Compound & Symmetry & Case & Functional & Strain energy [meV per atom] & Shear stress [GPa] \\
\hline
Fe7Co5Ni2 & Cmmm & +6.75% shear strain between [100] and [001] & PET-OMat-S (machine-learned potential) & 18.53 & 7.737 \\